With transition-state theory on optB88-vdW//r2SCAN+rVV10, we obtain for the reaction [C7H17NO2Si]H* + MoO2Cl2 → [C7H17NO2Si]MoO2Cl* + HCl at a full inhibitor layer of (3-aminopropyl)triethoxysilane (bound by APTES + H* → SiC7H18NO2* + C2H6O; 1.4 per nm²), less one molecule per cell, on amorphous SiO2 with 4.1 OH per nm² (1.45 nm² cell, gas at 10 Pa) (remark: not checked against measurements; one patch of a glass that a learned potential made; the slab has a lower form; with estimated vibrations) an Arrhenius activation energy of the reaction from the adsorbed state at 400 °C of 1.25 eV, a log10[k(400 °C)/s⁻¹] for the adsorbed precursor state reacting of 4.6, a log10 of the backward rate constant (s⁻¹) at 400 °C of 11.7, an E_A (Arrhenius) for volatile product desorption at 400 °C of 0.30 eV, a log10 k_des (k_des in s⁻¹) for the gaseous product at 400 °C of 12.7 and a log10 of the reactive sticking probability at 400 °C of -4.7.